First-principles data

TiCoAl5 [P4/mmm]
functional: GGA-PBEsol
net magnetization: 0.00 Bohr magnetons per atom

KCuF2 [I-42m]
functional: r2SCAN meta-GGA
volume: 16.1 Å3/atom